Crystal, Symmetry, Case, Theory, Unrelaxed formation energy [eV], Change of net moment [μB]
ordered CdTe₀.₅Se₀.₅, No. 156, "neutral missing Se atom, Se-rich limit", r2SCAN+rVV10, 3.87, 0.0